formula	system	functional	remark	overall ESR hyperfine broadening from In, Ga and H nuclei (standard deviation σ) [mT]	standard deviation of the full EPR spectrum due to In, Ga and H hyperfine splittings excluding the largest-contributing nucleus [mT]	spin participation ratio (as a fraction of a cell of about 170 atoms)
amorphous InGaZnO4 of low density (5.24 g/cm³)	interstitial H (charge 0; as H on metal; nearest metals Zn at 1.8 Å, Ga at 3.1 Å, Zn at 3.2 Å, In at 3.2 Å and In at 3.3 Å)	HSE06 on r2SCAN geometries	not checked against measurements; a learned potential made the glass; this form is never the stable one in HSE06	20.2	3.8	0.022